First-principles data

DFT-PBEsol predicts that orthorhombic Sn2Si2CGe3 (space group #38) (ε_[010] = +0.5%, uniaxial) has a density of electronic states g(E) within roughly 0.2 eV on either side of the Fermi level of 0.193 states/eV per atom, a strain energy per atom of 0.063 meV per atom and a uniaxial stress σ (positive in tension) of 0.298 GPa.

DFT-PBE predicts that monoclinic NaCu3Ru2S6 (space group #12) has a density of electronic states g(E) within roughly 0.4 eV on either side of the Fermi level of 0.522 states/eV per atom.

PET-OMat-S (machine-learned potential) gives Cr2CO (space group R-3m) (remark: not the ground state) a frequency of the lowest Γ-point optical mode (negative values denote imaginary frequencies) of 202.3 cm^-1.

HSE06@PBE predicts that monoclinic W4S5Se3 (space group #6) ((001) biaxial strain, ε = +0.5%) has a theoretical smallest direct gap of 1.599 eV.

As measured, unstrained SnO2 (rutile, P42/mnm) has an electron mass of 0.24 m_e. DFT (LDA) predicts that rutile SnO2 ((110) biaxial strain, ε = +0.75%) has an effective mass of electrons of 0.17 m_e.

DFT-r2SCAN gives InAl (space group R-3m) a density of electronic states g(E) within roughly 0.2 eV on either side of the Fermi level of 0.403 states/eV per atom and a mean carrier speed at the Fermi energy of 14.70 10⁵ m/s.

DFT-PBEsol gives tetragonal Zn3S2Se (space group #119) ((001) biaxial strain, ε = -0.5%) a theoretical smallest direct gap of 1.704 eV.

GFN1-xTB (tight binding) gives rhombohedral Ga2Al3P3As2 (space group #160) a Voigt–Reuss–Hill shear modulus of 34.36 GPa, an isotropic Young's modulus in the Voigt–Reuss–Hill (VRH) scheme of 87.82 GPa, an elastic stiffness coefficient c11 of 119.3 GPa, an elastic stiffness coefficient c12 of 43.29 GPa, an elastic stiffness coefficient c13 of 35.30 GPa and an elastic stiffness coefficient c33 of 127.1 GPa.

DFT-PBE predicts that rhombohedral ZrTi3N4 (space group #166) ((0001) biaxial strain, ε = +1.5%) has a mean atomic volume of 10.4 A^3/atom.

DFT-PBE predicts that tetragonal TiWO5 (space group #107) (under 5 GPa pressure) has a relative change in volume ΔV/V0 of -3.767 %.

PET-OMat-S (machine-learned potential) predicts that monoclinic RhCo7 (space group #12) has a frequency of the lowest Γ-point optical mode (negative values denote imaginary frequencies) of 103.3 cm^-1.

DFT-PBE gives trigonal Cu2InAlO4 (space group #164) ((0001) plane strained biaxially by +1.6%, remaining dimensions unchanged) (remark: doubtful) a direction-averaged hole mass mh (harmonic mean) of 3.179 m_e.